First-principles data

1. TiTa24W7 (Fmmm), dilute Ti solute: r2SCAN meta-GGA (remark: with the Ti on Ta) heat of solution of the dopant 0.16 eV, heat of solution of the dopant at saturation 0.16 eV, change of volume by one atom of the dopant -1.2 Å³, binding energy of the dopant with a vacancy 0.15 eV
2. CrPd16Si15 (No. 8), isolated Cr impurity: r2SCAN meta-GGA (remark: with the Cr on Pd) heat of solution of the dopant -0.11 eV, heat of solution of the dopant at saturation 0.69 eV, change of volume by one atom of the dopant -2.9 Å³, binding energy of the dopant with a vacancy -0.24 eV
3. W15Mo16Fe (No. 216), isolated Fe impurity: DFT (PBEsol) (remark: with the Fe on Mo) heat of solution of the dopant 0.72 eV, heat of solution of the dopant at saturation 0.83 eV, change of volume by one atom of the dopant -3.3 Å³, binding energy of the dopant with a vacancy -0.02 eV
4. LiTi7Al24 (No. 123), isolated Li impurity: r2SCAN meta-GGA heat of solution of the dopant -0.07 eV, heat of solution of the dopant at saturation 0.44 eV, change of volume by one atom of the dopant 1.5 Å³
5. Nb7InGa24 (No. 123), isolated In impurity: r2SCAN meta-GGA (remark: with the In on Ga) heat of solution of the dopant 0.47 eV, heat of solution of the dopant at saturation 0.47 eV, change of volume by one atom of the dopant 7.0 Å³, binding energy of the dopant with a vacancy 0.15 eV
6. V15FeC8 (Cm), dilute Fe solute: r2SCAN meta-GGA heat of solution of the dopant 1.19 eV, heat of solution of the dopant at saturation 1.25 eV, change of volume by one atom of the dopant -1.2 Å³, binding energy of the dopant with a vacancy 0.72 eV
7. ZrAg20Au15 (No. 25), isolated Zr impurity: r2SCAN meta-GGA (remark: with the Zr on Ag) heat of solution of the dopant -0.76 eV, heat of solution of the dopant at saturation 1.11 eV, change of volume by one atom of the dopant 4.8 Å³, binding energy of the dopant with a vacancy 0.13 eV
8. CaW5B18 (No. 156), isolated Ca impurity: r2SCAN meta-GGA (remark: with the Ca on B) heat of solution of the dopant 1.98 eV, heat of solution of the dopant at saturation 4.43 eV, change of volume by one atom of the dopant 7.8 Å³, binding energy of the dopant with a vacancy 1.14 eV